Calculated properties

NiCl2(10-14), reaction Ni* + 2 Cl* + 2 Hdmae(g) → Ni vacancy + Ni(dmae)2(g) + 2 HCl(g) (dmae = 2-dimethylaminoethoxide) at a top Ni atom (originally bonded to 5 Cl), surface area of 1.44 nm² per cell | rev-vdW-DF2//r2SCAN+rVV10 (remark: r2SCAN+rVV10 missed its lab check on which materials etch; another spin state is close in energy) | overall energy of reaction per atom etched 2.12 eV
melt-quenched amorphous InGaZnO4 (quench rate 270 K/ps), O atom (bonded to 1 In, 1 Ga and 1 Zn; 3.07 Å from the defect) at interstitial H (charge -1; as H on metal; nearest metals Zn at 1.6 Å, Zn at 1.8 Å, In at 2.7 Å, Zn at 3.2 Å and Zn at 3.6 Å) | LAK on r2SCAN geometries (remark: such values missed their lab check; a learned potential made the glass; the structure isn't a minimum in HSE06; usually not the lowest form at this charge) | ¹⁷O C_Q 4.03 MHz